First-principles data

| crystal | symmetry | case | method | remark | result |
|---|---|---|---|---|---|
| GaAuCaSr | R3m, No. 160 | - | SevenNet-l3i5 (machine-learned potential) | - | G$_{VRH}$ 9.49 GPa; Young's modulus E in the Hill approximation 25.62 GPa; c$_{11}$ 69.77 GPa; c$_{12}$ 37.96 GPa; c$_{13}$ 15.89 GPa; c$_{33}$ 24.71 GPa |
| Nb2CSb MAX phase | P63/mmc | - | LAK | - | enthalpy of formation -0.43 eV per atom |
| Sn$_{2}$CdPbSe$_{4}$ | C2/m, No. 12 | +3% biaxial strain in the (010) plane | HSE | - | calculated E$_{gap}$ 0.63 eV |
| CdScLaZn | F-43m, No. 216 | - | r²SCAN | without LO-TO splitting | highest optical phonon frequency at Γ 153 cm-1 |
| InTl$_{2}$ScCl$_{6}$ | R3, No. 146 | -3% uniaxial strain along [1-100] | LC-ωPBE | - | calculated E$_{gap}$ 8.40 eV |
| BeCs$_{4}$P$_{2}$ | R-3m, No. 166 | - | r²SCAN | - | electron band mass 0.38 m0 |
| WMoSi$_{4}$ | Cmmm, No. 65 | - | GGA-PBEsol | - | Debye temperature from elastic wave velocities 676.9 K |
| GeTe$_{2}$ | P3$_{1}$21, No. 152 | - | HSE | without LO-TO splitting | highest optical phonon frequency at Γ 236 cm-1 |
| Zn$_{3}$Pd$_{2}$NiSc$_{6}$ | Cmmm, No. 65 | - | MACE-MPA-0 (machine-learned potential) | - | G$_{VRH}$ 39.61 GPa; Young's modulus E in the Hill approximation 101.4 GPa; maximum zone-centre vibrational frequency of the computational cell 195.8 cm-1; ΔE$_{mix}$ vs. P4/mmm Sc$_{2}$PdZn and P4/mmm Sc$_{2}$NiZn 4.200 meV per atom; Hill-averaged Poisson ratio 0.280; speed of sound (longitudinal, polycrystalline) 4.789 km s⁻¹ |
| MoNbW$_{8}$ | P-1, No. 2 | -1.5% biaxial strain in the (001) plane | r²SCAN+SOC | doubtful | electronic DOS in a window of about ±0.2 eV centered on the Fermi energy 0.403 states/eV per atom |
| In3AlSb2As2 | Pmm2 | - | r²SCANh | - | average volume per atom 29.9 A^3/atom |
| LiPd$_{2}$Pt | P4/mmm, No. 123 | - | HSEsol | - | Debye temperature from elastic wave velocities 299.4 K |